Simulation summary

## Pb3Sn3Se2S4 (P1)
hybrid DFT (HSE06) results
remark: doubtful: it includes the strain energy of another functional's geometry
enthalpy of mixing ΔH_mix from the R3m end members PbSnSe₂ and PbSnS₂: 3.633 meV/atom

## Pb₃Sn₃Se₄S₂ (P1)
PBE0 results
remark: doubtful: it includes the strain energy of another functional's geometry
enthalpy of mixing ΔH_mix from the R3m end members PbSnSe₂ and PbSnS₂: 3.141 meV/atom